DFT results

compound  symmetry  functional  result
Y6RhSe3S2  C2/m  DFT (r2SCAN)  ωp 2.77 eV; rms band velocity at the Fermi level 4.12 ×10⁵ m/s; ρλ 28.0 ×10⁻¹⁶ Ω m²; lowest Drude plasma frequency 2.20 eV; ωp,max 3.38 eV; electrical resistivity times electron mean free path (ρ·λ) for transport along the best axis 20.2 ×10⁻¹⁶ Ω m²
C6H8N4O2  P21/c  r2SCAN+rVV10  Vzz(O) -14.9 ×10²¹ V/m²; EFG asymmetry parameter η at the O site 0.21; O NQCC (absolute value) 9.23 MHz; frequency of the uppermost O NQR line 2.74 MHz
Ba2Zn4InAl3  P-4m2  DFT (r2SCAN)  average Bader volume per Ba atom 26.7 Å3; average Bader volume per Zn atom 23.3 Å3; average Bader volume per In atom 26.4 Å3; average Bader volume per Al atom 19.8 Å3
Hf6CN  P-31c  DFT (r2SCAN)  atomic volume 17.8 Å3/atom
Y3Pd3In2Sn  Amm2  DFT (r2SCAN)  Y 4d orbital occupancy per atom 2.0; occupied Y 4d band centre relative to EF -2.27 eV; Pd 4d orbital occupancy per atom 9.3; occupied Pd 4d band centre relative to EF -3.38 eV; In 5s orbital occupancy per atom 1.1; occupied In 5s band centre relative to EF -5.82 eV
TiRuGe  Ima2  DFT (r2SCAN)  calculated density 8.28 g/cm^3
KCuPu2Te4  Cmcm  r2SCAN+rVV10  formation energy from the elements -1.18 eV per atom
2H-silver indium oxide  P63/mmc  DFT (r2SCAN)  stiffness coefficient c11 182 GPa; stiffness coefficient c12 75.3 GPa; stiffness coefficient c13 87.1 GPa; stiffness coefficient c33 324 GPa; stiffness coefficient c44 10.0 GPa
Sc3MoMn8  P1  DFT (r2SCAN)  stiffness coefficient c44 64.4 GPa; stiffness coefficient c55 59.8 GPa; stiffness coefficient c66 59.9 GPa; stiffness coefficient c14 8.6 GPa; stiffness coefficient c15 2.6 GPa; stiffness coefficient c16 1.8 GPa
YBe13  Fm-3c  DFT (r2SCAN)  interband contribution to ε2 at 0.5 eV 51; interband contribution to ε2 at 0.75 eV 19; interband contribution to ε2 at 1 eV 14; interband contribution to ε2 at 1.25 eV 14; interband contribution to ε2 at 1.5 eV 14; interband contribution to ε2 at 2 eV 17
SrCuCmSe3  Cmcm  r2SCAN+rVV10  hole effective mass along a 0.89 m_e; effective mass of holes in the c direction 1.1 m_e; hole effective mass along [010] 1.9 m_e
KAg2ScCl6  R3  r2SCAN+rVV10  atomic volume 25.3 Å3/atom